{"formula": "reaction Ir(MeCp)(chd)* → Ir(chd)* + (MeCp)* on Ir(111) precovered with 1.2 (MeCp) per nm²", "case": "1.61 nm² cell, chd: 1,3-cyclohexadiene", "xc": "harmonic transition-state theory on r²SCAN+rVV10//rev-vdW-DF2", "remark": "the same calculation in rev-vdW-DF2 missed its lab check on clean surfaces' barriers; the path may rise further; only an estimate, as no saddle converged; may be too fast, as any rise to the separated fragments isn't counted", "log10 of the forward rate constant in s⁻¹ at 200 °C": 3.7, "log10 of the forward rate constant in s⁻¹ at 300 °C": 5.0, "log10 of the forward rate constant in s⁻¹ at 400 °C": 5.8}
{"formula": "ZnInGaO4", "sg": "R3m", "case": "Er on Zn's site, ordered model, charge +1, no free-carrier scattering, 1e20 defects/cm³, averaged over directions", "xc": "HSE06 (partly with r²SCAN force constants) + T-matrix and Boltzmann transport", "remark": "the same calculation in r2SCAN missed its lab check on dopants that give free carriers; the defect's scattering is probably a little low; the real, disordered material conducts heat much less well; probably a little high, from the phonon mesh", "relative decrease in lattice thermal conductivity κ_L at 300 K [%]": 26, "defect contribution to the thermal resistivity at 300 K [m K/kW]": 14}
{"formula": "polar orthorhombic HfO2 (space group 29) with cation-site Ba at 3.12% and compensating O vacancies on 1.56% of the O sublattice", "case": "(111) epitaxial film, +2% biaxial strain, alloy modeled by one Hf31BaO63 SQS", "xc": "PBEsol", "remark": "not checked against measurements", "average clamped static dielectric constant": 25.1, "ε_⊥ (static, normal to the film plane, fixed strain)": 23.1, "one third of the trace of the optical dielectric tensor": 5.10, "ε_aa(0) at fixed strain, a being the long axis": 22.0, "ε_22^S (static)": 27.0, "clamped static relative permittivity along the polar axis c": 26.3}
{"formula": "amorphous SiO2 with 4.1 Si-CH3 groups/nm²", "case": "Cl atom (bonded to Zr; Cl-Zr 2.41 Å; one of 2 alike) of intact adsorbed ZrCl4, adsorption density 0.69 nm⁻²", "xc": "r²SCAN ΔSCF on r²SCAN+rVV10 geometries", "remark": "not checked against measurements; one small patch, and a learned potential made the glass; at best metastable, as a reacted form is lower", "Cl 2p3/2 XPS chemical shift referenced to the Cl atom bonded to Zr in the free ZrCl4 molecule [eV]": -2.81, "Cl 2p3/2 BE shift, initial-state part (reference: Cl bonded to Zr in gas-phase ZrCl4) [eV]": -2.02, "final-state contribution to the Cl 2p3/2 core-level shift relative to Cl bonded to Zr in gas-phase ZrCl4 [eV]": -0.79}
{"formula": "In2Bi", "sg": "P63/mmc", "case": "r2SCAN-relaxed structure", "xc": "r²SCAN", "remark": "without dispersion, so weakly bound layers or chains may lie too far apart", "resistivity–mean free path product for transport along a, constant-λ approximation [×10⁻¹⁶ Ω m²]": 13.8, "(ρ₀λ)_c, constant mean free path [×10⁻¹⁶ Ω m²]": 13.3, "ρ_0λ from the directionally averaged conductivity in the constant-mean-free-path approximation [×10⁻¹⁶ Ω m²]": 13.6}
{"formula": "β-silicon nitride", "case": "O interstitial (O_i), q = -2", "xc": "PBEsol", "distance between O and its 2 nearest Si neighbours [Å]": 1.77, "harmonic oxygen–silicon stretch constant for the 2 closest silicon atoms [eV/Å²]": 8.2, "nearest-neighbor O–N distance [Å]": 2.28, "bond-stretching force constant k between O and its nearest N neighbor [eV/Å²]": 10.2, "distance between O and its 2nd closest neighboring N atom [Å]": 2.42, "bond-stretching force constant between oxygen and its 2nd closest nitrogen atom [eV/Å²]": 6.5}
{"formula": "isolated Mo atom adsorbed on Ru(0001) covered by two pseudomorphic Ag overlayers", "xc": "RPBE", "remark": "the same calculation in r2SCAN+rVV10 missed its lab check on metal adatoms; a lower site may have been missed; the adatom is metastable, as it's lower once it enters or rearranges the surface; the added element's arrangement is assumed", "adsorption energy relative to the free atom (negative = bound) [eV]": -2.604}
{"formula": "substitutional La on the Hf site in the TiN(001)/m-HfO2(010)/TiN(001) metal–insulator–metal stack", "case": "distance to the outermost electrode plane 4.5 Å, interface 1, in HfO2 (monoclinic), coordination 6 O, sheet density 9.4×10¹³ cm⁻²", "xc": "HSE06", "remark": "one site in one model; the defect moves or rebonds away from this site; includes a wider rearrangement of the stack; a hybrid's energy for a metal is a doubtful reference; not checked against measurements", "E^f(E_F = E_F,electrode) with μ_La from dhcp La and μ_Hf from hcp Hf [eV]": -1.48}
{"formula": "amorphous mixed oxide of indium, gallium and zinc in the atomic proportions 4:1:1", "case": "O atom (of a hydroxyl; neighbours Ga at 1.96 Å (which has 4 O), In at 2.28 Å (5 O), In at 2.35 Å (5 O); H at 0.972 Å; 0.97 Å from the defect) at interstitial H (charge +1; as a hydroxyl; nearest metals Ga at 2.4 Å, In at 2.7 Å, In at 2.7 Å, Ga at 2.9 Å and Ga at 3.1 Å)", "xc": "r²SCAN", "remark": "not checked against measurements; a learned potential made the glass; without the cell's charged background, about 0.2 eV higher per unit of positive charge; with the core hole its sign may differ", "initial-state ΔBE(O 1s) vs. the O mean in the defect-free film [eV]": 1.61, "initial-state contribution to the O 1s binding energy shift, referenced to the same atom with no defect present [eV]": 1.94}
{"formula": "AuAl2", "sg": "Fm-3m", "case": "Cl trapped at a vacancy of Au, Cl next to 8 Al, including the vacancy's formation, Cl taken from Cl2 gas, removed Au referred to the pure element", "xc": "RPBE on rescaled r²SCAN geometries", "remark": "not checked against measurements", "solution energy without ZPE correction [eV]": 2.81}
{"formula": "gaseous IrHF5", "xc": "PBE0-D3(BJ)", "broken-symmetry (BS) doublet energy referenced to the quartet [kJ/mol]": 50.0}
{"formula": "cyclo[C(CCH2)CCCHCH]* -> CH2CC(C)CHCHC* on Ni/Si-terminated NiSi(111)", "xc": "harmonic transition-state theory on r²SCAN+rVV10//rev-vdW-DF2", "remark": "the same calculation in rev-vdW-DF2 missed its lab check on barriers; the surface itself rearranges; the barrier may be too low, as DFT didn't follow the whole path; a much lower path may exist", "log10 of the forward rate constant in s⁻¹ at 200 °C": -9.8, "log10 of the forward rate constant in s⁻¹ at 300 °C": -5.9, "log10 of the forward rate constant in s⁻¹ at 400 °C": -3.2, "log10 k_r (s⁻¹) for the reverse reaction at 300 °C": 3.3}
{"formula": "gold", "sg": "Fm-3m", "case": "free-standing [110] nanowire (d = 1.04 nm), periodic cell containing 14 atoms", "xc": "RPBE on rescaled r²SCAN geometries", "N(E_F) [states/(eV atom)]": 0.365}
{"formula": "polar orthorhombic (Pca21) ZrO2 with Pb on 6.25% of the cation sites and compensating vacancies on 3.12% of the O sites", "case": "stress-free, one quasi-random Zr30Pb2O62 cell, single domain, axis 1 the long one and 3 along the polarization as counted from fluorite", "xc": "r²SCAN+rVV10", "remark": "not checked against measurements", "C11 [GPa]": 335, "C22 [GPa]": 327, "C33 [GPa]": 328, "C23 [GPa]": 109, "C13 [GPa]": 95, "C12 [GPa]": 121}
{"formula": "bixbyite In2O3", "sg": "Ia-3", "case": "Ge on In's site next to N on O's site, charge +3, spin 1/2, on the In site with 6 O at a mean 2.19 Å, about C1 symmetry, nucleus: O with 1 N at 1.35 Å and 2 In at 2.30 to 2.33 Å, 1.35 Å from the atom with the most spin", "xc": "HSE06", "¹⁷O A-tensor eigenvalue of smallest magnitude [MHz]": 14.9, "¹⁷O A-tensor eigenvalue of intermediate magnitude [MHz]": 18.4, "largest-magnitude principal value of the ¹⁷O hyperfine tensor [MHz]": -103, "core-polarization contribution to the ¹⁷O isotropic hyperfine coupling constant [MHz]": 31.9}
{"formula": "fluorite-type cobalt disilicide", "sg": "Fm-3m", "case": "B-for-Si substitution next to a Si-site vacancy (BSi–VSi), in the lowest-energy configuration along its migration path", "xc": "r²SCAN", "remark": "a rival form or path lies close; not checked against measurements", "algebraically smallest eigenvalue of P_ij, the elastic dipole tensor (positive if the crystal expands) [eV]": -24.3, "intermediate principal elastic dipole component (sign convention: positive = expansive) [eV]": -15.7, "highest principal component of the elastic dipole tensor, P_max (positive for expansion of the host) [eV]": -6.2}
{"formula": "diamond cubic Si", "sg": "Fd-3m", "case": "Ge on Si's site next to interstitial C, charge -1, spin 1/2, about Cs symmetry, nucleus: Si with 1 C at 1.80 Å and 3 Si at 2.32 to 2.44 Å, 2.72 Å from the atom with the most spin", "xc": "r²SCAN on HSE06 geometries", "site spin magnetisation (Voronoi-cell integration) [electrons]": 0.016}
{"formula": "hydrolysis of the Si-Si bond in Si(SiH3)F2-SiH3 (a cluster model of silicon) in aqueous solution", "case": "+3 explicit H2O, pure H2O, associative", "xc": "LC-ωPBE-D3(BJ)/SMD//B3LYP-D4", "remark": "this method missed its lab check; in ωB97M-V/SMD it lies below a neighboring minimum, so is no barrier from that side", "Gibbs energy ΔG of transition state 3 (involving 3 hydrogen transfers) at 25 °C referenced to the reactants at infinite separation [kJ/mol]": 74.5}
{"formula": "amorphous HfO2 with 6.7 OH per nm²", "case": "reaction [CHO2]* + HfCl4 → Cl* + [CHO2]HfCl3* at a full inhibitor layer of HCOOH (bound by HCOOH + OH* → CHO2* + H2O; 6.7 per nm²), less one molecule per cell,, 1.19 nm² cell", "xc": "rev-vdW-DF2//r²SCAN+rVV10", "remark": "not checked against measurements; in the adsorbed product the ligand only bridges to the surface; one patch of a glass that a learned potential made; other bonds change too", "energy of the adsorbed products relative to the separated reactants [eV]": -1.09}
{"formula": "amorphous Al2O3 with 7.2 OH/nm²", "case": "reaction [C6H4N3]* + Mo(CO)6 → [C6H4N3]Mo(CO)5* + CO at a full inhibitor layer of benzotriazole (bound by benzotriazole + OH* → C6H4N3* + H2O; 3.6 per nm²), less one molecule per cell,, slab cell with a surface area of 1.11 nm²", "xc": "optB88-vdW//r²SCAN+rVV10", "remark": "not checked against measurements; one patch of a glass that a learned potential made; the slab has a lower form", "energy of the adsorbed products relative to the separated reactants [eV]": -0.40, "ΔE_r for non-interacting reactants going to non-interacting products [eV]": -0.16}
{"formula": "lone Ru adatom on the Sb-alloyed W(110) surface, with Sb in 25% of top-layer sites", "xc": "transition-state theory on RPBE with r²SCAN+rVV10's prefactor", "remark": "not checked against measurements; the adatom is metastable, as it's lower once it enters or rearranges the surface; the adatom is partly embedded, or the surface buckles under it; the added element's arrangement is assumed", "per-path rate constant for hopping in the lowest-barrier direction at 25 °C [s⁻¹]": 1.2e-08, "per-path rate constant for hopping in the lowest-barrier direction at 100 °C [s⁻¹]": 0.00014, "per-path rate constant for hopping in the lowest-barrier direction at 250 °C [s⁻¹]": 6.2, "per-path rate constant for hopping in the lowest-barrier direction at 400 °C [s⁻¹]": 2300}
{"formula": "indium phosphide", "sg": "F-43m", "case": "(111) coherent twin boundary, rotational twin", "xc": "r²SCAN with an RPA correction", "remark": "not checked against measurements", "fault energy per unit area [mJ/m²]": 8.0}
{"formula": "monoclinic (P21/c) HfO2 with La on 6.25% of the cation sites and Mo on 3.12% of the cation sites", "case": "stress-free, one quasi-random Hf29La2MoO64 cell", "xc": "r²SCAN+rVV10", "ρ [g/cc]": 9.766, "ω_eff of the polar phonons [cm⁻¹]": 328}
{"formula": "chain-C6 adsorbed on Mo(110)", "case": "chain-C6: a chain of bare carbon atoms", "xc": "rev-vdW-DF2", "remark": "this method missed its lab check", "energy of formation from CH4(g) and H2(g) [eV]": 6.62}